| formula | space group | theory | result |
|---|---|---|---|
| HfZrFe₂ | Fm-3m, cubic | DFT-r2SCAN | magnon energy bandwidth 389 meV; max. magnon speed 75 km/s |
| Sc2Co2Ge | Immm | DFT-r2SCAN | magnon energy bandwidth 824 meV |